First-principles data

1. ZnSnO3 (R32, No. 155): GGA-PBE lattice parameter a 5.346 angstrom, unit-cell parameter c 14.42 angstrom, crystal density 6.478 g/cm^3, mean distance to the closest neighbouring atom 2.056 angstrom, mean interatomic distance between zinc and its 3 nearest neighbouring atoms 2.050 angstrom
2. sinoite (Si2N2O), O-site As, 1 in 6: GGA-PBEsol lattice parameter a 9.188 angstrom, cell parameter along the b axis 5.509 angstrom, unit-cell parameter c 4.858 angstrom, doped-site bond distance d_avg, averaged over the 2 nearest neighbours 2.285 angstrom, per-atom volume change ΔV/V0 2.455 %